First-principles data

r²SCAN+rVV10 predicts that a 5-atom Ir cluster on TiN(111), with a full layer of NH in the places of the next N (remark: an idealized termination; this method missed its lab check; reactions weren't searched for, so a lower one may exist) has an energy of a form that breaks surface bonds, relative to the lowest intact form of -1.34 eV.
harmonic transition-state theory on optB88-vdW//rev-vdW-DF2 predicts that the reaction Co(tmeda)Cl* → CoCl* + tmeda* on Co/Si-terminated CoSi(100) (tmeda: tetramethylethylenediamine) (remark: the same calculation in rev-vdW-DF2 missed its lab check on barriers; the barrier may be far too high, as the path may not begin at the reactant's lowest pose; DFT didn't follow the whole path) has a log10 of the forward rate constant in s⁻¹ (200 °C) of 5.5, a log10 of the forward rate constant in s⁻¹ (300 °C) of 6.9, a log10 of the forward rate constant in s⁻¹ (400 °C) of 8.0 and a log10 of the backward rate constant in s⁻¹ (300 °C, per site at unit coverages) of 7.0.